First-principles data

According to N12, orthorhombic Al3As2P (Imm2, no. 44) has a formation energy per atom of -0.39 eV atom⁻¹.
At the AM05 level, monoclinic BC2Ta6Zr3 (C2/m, no. 12) (remark: doubtful: it includes the strain energy of another functional's geometry) shows a formation energy per atom of -0.34 eV atom⁻¹.
At the DFT-r2SCAN level, tetragonal BaNiSb2V (I-4m2, no. 119) shows a formation energy per atom of -0.56 eV atom⁻¹.
At the MACE-MPA-0 (machine-learned potential) level, trigonal Mo2Nb4Ta3 (P-3m1, no. 164) shows a formation energy per atom of -0.04 eV atom⁻¹.
According to vdW-DF3-opt1, trigonal Br6CaCsLa (P312, no. 149) (remark: doubtful: it relaxed to a cell whose proportions differ from the given one's by over 8%) has a formation energy per atom of -2.27 eV atom⁻¹.
At the PET-MAD-S 1.6 (machine-learned potential) level, orthorhombic AsGa4N2P (Pmm2, no. 25) shows a formation energy per atom of -0.28 eV atom⁻¹.
According to BLYP, monoclinic CMo2NTa2 (Pm, no. 6) has a formation energy per atom of -0.41 eV atom⁻¹.
According to RPA@r2SCAN, rhombohedral ordered Ba0.5Ca0.5 (R-3m, no. 166) has a formation energy per atom of 0.05 eV atom⁻¹.